First-principles data

orthorhombic ZnPd3O6 (space group Cmmm, #65) by r²SCAN => modulus of elasticity in shear 54 GPa, elastic modulus 150 GPa
Ba(OH)I (space group Pnma) by r²SCAN+rVV10 => modulus of elasticity in shear 12 GPa, elastic modulus 31 GPa